crystal & symmetry & case & method & result \\
\hline
Nb10O23 & C2/m & (001) surface & the study of adsorption in BEEF-vdW (on RPBE's structures) & BEEF-vdW error estimate for E_ads(H) 0.26 eV \\
RhTiCl7 & Pnnn & - & r2SCAN+U & shear modulus of elasticity 7 GPa; Young modulus 19 GPa \\